Formula, Symmetry, Theory, Remark, Pugh's ductility index (B/G), Speed of longitudinal sound waves [km/s], Transverse acoustic velocity [km/s], Average elastic wave velocity v_m [km/s], θ_D [K], Minimal lattice thermal conductivity (k_min) [W m⁻¹ K⁻¹]
Ba2NbWO6, Fm-3m, r2SCAN+U, -, 1.81, 6.19, 3.50, 3.89, 482, 1.3
caesium hexachlorogermanate, Fm-3m, r2SCAN+rVV10, -, 1.88, 2.76, 1.54, 1.71, 166, 0.34
C18H28FeN14O2Se2, P-1, r2SCAN+rVV10, -, 2.34, 3.89, 2.03, 2.27, 319, 0.98
BiRuTe, P21/c, DFT-r2SCAN, -, 1.54, 4.40, 2.60, 2.88, 298, 0.65
witherite (barium carbonate), -, DFT-r2SCAN, -, 2.32, 4.46, 2.33, 2.61, 313, 0.83
MnTi3(PO4)6, R3, r2SCAN+U, -, 1.21, 6.07, 3.81, 4.19, 530, 1.4
cubic calcium zirconium hexafluoride, Fm-3m, DFT-r2SCAN, -, 2.52, 5.97, 3.04, 3.41, 377, 0.93
Hf2MnSi2, P4/mbm, DFT-r2SCAN, "metallic, and in good metals electrons carry most of the heat", 1.40, 5.39, 3.26, 3.60, 423, 1.0